At the DFT (r2SCAN) level, Cu2PdAsSe4 in I-4 shows an electrons per atom (filled shells, As 4p) of 2.8, an electrons per atom (filled shells, Se 4p) of 4.5 and a band centre from the Fermi level (filled shells, Se 4p) of -3.91 eV.

At the DFT (r2SCAN) level, ordered Mg0.5Cd0.5O in No. 8 shows a hole mass (along b) of 0.76 m_e and a hole mass (at 3° from c) of 11 m_e.

At the DFT (r2SCAN) level, ScZr2NiIr2Al3 in No. 38 shows an absorption of a small sphere in water (400 to 700 nm) of 13 μm²/μm³ and an absorption of a small sphere in water (700 to 1350 nm) of 4.9 μm²/μm³.

According to DFT (r2SCAN), Li4Mn3HfS8 in No. 166 has a plasma frequency of 1.53 eV, a rms Fermi velocity of 2.15 ×10⁵ m/s, a resistivity times mean free path of 49.7 ×10⁻¹⁶ Ω m², a lowest plasma frequency of 1.14 eV, a highest plasma frequency of 1.69 eV and a resistivity times mean free path along best axis of 42.1 ×10⁻¹⁶ Ω m².

At the hybrid DFT (HSE06) level, Hf2Zr3P2Te4 in No. 166 shows a calculated band gap of 0.00 eV.

At the r2SCAN+rVV10 level, CsAg2Br2Cl in No. 63 shows a volume of 31.3 Å³/atom.

At the DFT (r2SCAN) level, K3Li2RuF9 in No. 164 shows a net magnetic moment of 0.13 μB/atom.

At the r2SCAN+rVV10 level, calcium tetrafluoroborate in No. 12 shows an electron density of states mass of 4.2 m_e, an effective density of conduction states at 300 K of 2.2e+20 per cm³, a distance to the next conduction band of 0.35 eV, a hole mass of 9.4 m_e, a hole density of states mass of 14 m_e and an effective density of valence states at 300 K of 1.4e+21 per cm³.